First-principles data

When rhombohedral La<sub>4</sub>Zr<sub>3</sub>O<sub>12</sub> (R-3) (+1.6% biaxial strain in the (10-10) plane, other dimensions held) is calculated with PET-MAD-S 1.6 (machine-learned potential), the E(ε) − E(0) is 6.357 meV per atom and the average in-plane stress (σ<sub>xx</sub> + σ<sub>yy</sub>)/2 (tensile > 0) is 4.495 GPa.

We ran PBE on orthorhombic W<sub>2</sub>MoSi<sub>6</sub> (C222) (-0.5% uniaxial strain along [001]) and found that its E(ε) − E(0) is 0.380 meV per atom and its axial stress under uniaxial loading (tensile positive) is -1.721 GPa.

When trigonal Ga<sub>2</sub>AlSb<sub>3</sub> (P3m1) (+1% biaxial strain in the (10-10) plane) is calculated with PET-MAD-S 1.6 (machine-learned potential), the E(ε) − E(0) is 2.033 meV per atom and the average in-plane stress (σ<sub>xx</sub> + σ<sub>yy</sub>)/2 (tensile > 0) is 1.075 GPa.

When monoclinic GeSi<sub>2</sub> (Cm) (+2% uniaxial strain along [100], other dimensions held) is calculated with PBEsol, the E(ε) − E(0) is 4.302 meV per atom and the axial stress under uniaxial loading (tensile positive) is 3.263 GPa.